HSE06 gives N in an interstitial position in wurtzite zinc(II) oxide (charge +2, spin 1/2, about Cs symmetry, nucleus: Zn with 3 O at 1.92 to 1.93 Å, 2.92 Å from the atom with the most spin, mean of 2 alike) (remark: this charge is never the stable one) a quadrupole coupling constant of ⁶⁷Zn of 42.4 MHz, an EFG asymmetry parameter η of 0.12, a site spin magnetisation (Voronoi-cell integration) of 0.005 electrons, a s-orbital spin population in the atom's PAW sphere of 0.001 electrons, a p-orbital spin population in the atom's PAW sphere of 0.002 electrons and a d contribution to the site's PAW-sphere spin magnetisation of 0.001 electrons.